First-principles data

Formula, Case, Functional, Remark, Result
amorphous 2:2:1 indium-gallium-zinc oxide, "O atom (bonded to 2 In, 1 Ga and 1 Zn; 3.99 Å from the defect) at interstitial H (charge -1; as H on metal; nearest metals Zn at 1.9 Å, In at 1.9 Å, In at 2.1 Å, In at 3.2 Å and In at 3.3 Å)", HSE06 on r²SCAN geometries, such values missed their lab check; a learned potential made the glass; usually not the lowest form at this charge, ¹⁷O QCC (C_Q) -3.10 MHz
amorphous 10:1:1 indium-gallium-zinc oxide, "O atom (bonded to 4 In; 3.90 Å from the defect) at interstitial H (charge +1; as a hydroxyl; nearest metals In at 2.6 Å, In at 2.6 Å, In at 3.0 Å, In at 3.1 Å and In at 3.2 Å)", DFT-r2SCAN, such values missed their lab check; a learned potential made the glass; includes a lasting rearrangement of the glass, ¹⁷O QCC (C_Q) -3.85 MHz; quadrupolar asymmetry 0.81